First-principles data

formula & space group & system & functional & result & experimental value \\
\hline
AlAuPdHf & F$\bar{4}$3m & no spin & DFT (r2SCAN) & K$_{0}$ 164 GPa & - \\
MoYN$_{2}$ & P4/mmm & - & DFT (r2SCAN) & volume 12.8 Å³ per atom & - \\
FeF$_{3}$ & I$\bar{4}$ & - & r2SCAN+U & mass density 2.84 g/cc; energy relative to competing phases 279 meV atom⁻¹ & FeF3 (R-3c): density 3.52 g/cm³ (293 K) \\
Ru$_{4}$B & P$\bar{3}$m1 & - & DFT (r2SCAN) & volume 12.3 Å³ per atom & - \\
Mn2Pd2Al & I4/mmm & - & DFT (r2SCAN) & formation energy -0.58 eV per atom & - \\
SnPbCa$_{2}$TeSe$_{3}$ & Pmmm & - & DFT (r2SCAN) & formation energy -1.32 eV per atom & - \\
Mn$_{2}$SiTeF$_{6}$ & C2 & - & r2SCAN+U & net magnetic moment μ 0.00 μB/atom & - \\
Sc3AlCrN5 & R3m & - & DFT (r2SCAN) & volume 10.2 Å³ per atom & - \\
W3O5 & Pnnm & - & DFT (r2SCAN) & volume 12.5 Å³ per atom & - \\
Nb$_{5}$B$_{3}$ & P2/m & - & DFT (r2SCAN) & volume 13.1 Å³ per atom & - \\
CoFe$_{2}$WP$_{2}$ & Pmn2$_{1}$ & - & revTPSS & volume 11.2 Å³ per atom & - \\
CrMo$_{2}$B$_{2}$ & P4/mbm & - & DFT (r2SCAN) & K$_{0}$ 282 GPa & - \\
Re$_{2}$WScC$_{3}$ & P3m1 & - & DFT (r2SCAN) & net magnetic moment μ 0.00 μB/atom & - \\
LiNb2O5 & Cmcm & - & DFT (r2SCAN) & formation energy -2.75 eV per atom & - \\
Mo$_{2}$O$_{5}$ & C2/c & - & r2SCAN+U & net magnetic moment μ 0.00 μB/atom & - \\
NiSiO$_{4}$ & Cm & - & r2SCAN+U & calculated smallest direct gap 0.37 eV & - \\